First-principles data

We ran GGA-PBEsol on Ir_3/H:Si(100)-(2×1), each dimer atom singly H-capped (lowest form found, including any reaction with the surface) (remark: the same calculation in r2SCAN+rVV10 missed its lab check; may include a change of the surface itself; it reacts with the surface, and a lower structure may well be missing) and found that its binding energy per atom relative to isolated adatoms (positive = bound) is 0.67 eV, its energy per atom relative to the bulk metal is 0.99 eV and its E_b/n relative to isolated gas-phase atoms (positive = bound) is 7.39 eV.
When a 5-atom Pd cluster on Cu(100) (lowest form found, unreacted with the surface) is calculated with RPBE (remark: the same calculation in r2SCAN+rVV10 missed its lab check; a larger cell may hold a lower, longer shape; rests on an intact structure that is metastable against reacting with the surface), the binding energy per atom relative to isolated adatoms (positive = bound) is 0.16 eV, the binding energy of one atom to the rest of the adsorbed cluster, relative to an isolated adatom (positive if bound) is 0.21 eV, the E_b/n relative to isolated gas-phase atoms (positive = bound) is 3.03 eV and the binding energy relative to separate adsorbed clusters of 3 and 2 atoms (positive if bound) is 0.26 eV.
We ran GGA-PBEsol on Pt_4 on O-terminated TiN(111), O filling every site of the next N layer (lowest form found, unreacted with the surface) (remark: the same calculation in r2SCAN+rVV10 missed its lab check; a larger cell may hold a lower, longer shape; rests on an intact structure that is metastable against reacting with the surface; an idealized termination) and found that its binding energy per atom relative to isolated adatoms (positive = bound) is 1.85 eV, its binding energy of one atom to the rest of the adsorbed cluster, relative to an isolated adatom (positive if bound) is 2.53 eV, its energy per atom relative to the bulk metal is 2.53 eV and its binding energy relative to separate adsorbed clusters of 2 and 2 atoms (positive if bound) is 3.98 eV.
We ran r2SCAN+rVV10 on copper cluster (n = 4) on a graphene support (lowest form found, unreacted with the surface) (remark: this method missed its lab check) and found that its binding energy per atom relative to isolated adatoms (positive = bound) is 1.40 eV, its binding energy of one atom to the rest of the adsorbed cluster, relative to an isolated adatom (positive if bound) is 1.88 eV, its energy per atom relative to the bulk metal is 2.12 eV, its E_b/n relative to isolated gas-phase atoms (positive = bound) is 2.02 eV and its binding energy relative to separate adsorbed clusters of 2 and 2 atoms (positive if bound) is 1.45 eV.
When Nb_3 on monolayer h-BN (lowest form found, unreacted with the surface) is calculated with GGA-PBEsol (remark: the same calculation in r2SCAN+rVV10 missed its lab check), the binding energy per atom relative to isolated adatoms (positive = bound) is 3.38 eV, the binding energy of one atom to the rest of the adsorbed cluster, relative to an isolated adatom (positive if bound) is 5.61 eV and the energy per atom relative to the bulk metal is 3.20 eV.
We ran r2SCAN+rVV10 on Co_5 cluster adsorbed on Al(111) (lowest form found, unreacted with the surface) (remark: this method missed its lab check; rests on an intact structure that is metastable against reacting with the surface) and found that its binding energy per atom relative to isolated adatoms (positive = bound) is 0.73 eV, its E_b/n relative to isolated gas-phase atoms (positive = bound) is 3.90 eV and its binding energy relative to separate adsorbed clusters of 3 and 2 atoms (positive if bound) is 1.28 eV.
We ran RPBE on Al_3 adsorbed on the (2×2) O(hcp)/Ru(0001) surface at 0.25 ML O coverage (lowest form found, unreacted with the surface) (remark: the same calculation in r2SCAN+rVV10 missed its lab check; rests on an intact structure that is metastable against reacting with the surface) and found that its binding energy per atom relative to isolated adatoms (positive = bound) is 0.10 eV, its binding energy of one atom to the rest of the adsorbed cluster, relative to an isolated adatom (positive if bound) is 0.30 eV, its energy per atom relative to the bulk metal is -0.28 eV and its E_b/n relative to isolated gas-phase atoms (positive = bound) is 3.44 eV.
When a supported Pd_4 cluster on bare m-HfO2(-111) (lowest form found, unreacted with the surface) is calculated with rev-vdW-DF2 (remark: the same calculation in r2SCAN+rVV10 missed its lab check), the binding energy per atom relative to isolated adatoms (positive = bound) is 0.60 eV, the binding energy of one atom to the rest of the adsorbed cluster, relative to an isolated adatom (positive if bound) is 1.41 eV, the energy per atom relative to the bulk metal is 1.38 eV, the E_b/n relative to isolated gas-phase atoms (positive = bound) is 2.65 eV and the binding energy relative to separate adsorbed clusters of 2 and 2 atoms (positive if bound) is 1.81 eV.
We ran GGA-PBEsol on Cu_6 cluster on the clean TaC(100) surface (lowest form found, unreacted with the surface) (remark: the same calculation in r2SCAN+rVV10 missed its lab check) and found that its binding energy per atom relative to isolated adatoms (positive = bound) is 0.83 eV, its binding energy of one atom to the rest of the adsorbed cluster, relative to an isolated adatom (positive if bound) is 1.02 eV, its energy per atom relative to the bulk metal is 0.64 eV, its E_b/n relative to isolated gas-phase atoms (positive = bound) is 3.44 eV, its binding energy relative to separate adsorbed clusters of 4 and 2 atoms (positive if bound) is 1.03 eV and its binding energy relative to separate adsorbed clusters of 3 and 3 atoms (positive if bound) is 1.08 eV.
When a 5-atom Al cluster on bare tetragonal W2N(001), of the β-Mo2N type (lowest form found, unreacted with the surface) is calculated with GGA-PBEsol (remark: the same calculation in r2SCAN+rVV10 missed its lab check; the surface is metastable, as it has a lower form), the binding energy per atom relative to isolated adatoms (positive = bound) is 0.06 eV, the binding energy of one atom to the rest of the adsorbed cluster, relative to an isolated adatom (positive if bound) is 0.13 eV, the energy per atom relative to the bulk metal is -0.76 eV, the E_b/n relative to isolated gas-phase atoms (positive = bound) is 4.57 eV and the binding energy relative to separate adsorbed clusters of 3 and 2 atoms (positive if bound) is 0.48 eV.
When a 3-atom Ta cluster on bare RuO2(110) (lowest form found, including any reaction with the surface) is calculated with GGA-PBEsol (remark: the same calculation in r2SCAN+rVV10 missed its lab check; an atom lies within the surface; it reacts with the surface, and a lower structure may well be missing; the slab's magnetism may be an artefact), the binding energy per atom relative to isolated adatoms (positive = bound) is -0.20 eV, the energy per atom relative to the bulk metal is -2.82 eV and the E_b/n relative to isolated gas-phase atoms (positive = bound) is 11.75 eV.
When a 4-atom Ni cluster on α-cristobalite SiO2(101) with 4.9 single silanols per nm² (lowest form found, unreacted with the surface) is calculated with HSE06+D3(BJ)//r2SCAN+rVV10 (remark: the same calculation in r2SCAN+rVV10 missed its lab check; rests on an intact structure that is metastable against reacting with the surface; the program warned about an electronic state; the flat form isn't level), the binding energy per atom relative to isolated adatoms (positive = bound) is 1.13 eV, the E_b/n relative to isolated gas-phase atoms (positive = bound) is 1.78 eV and the binding energy relative to separate adsorbed clusters of 2 and 2 atoms (positive if bound) is 1.12 eV.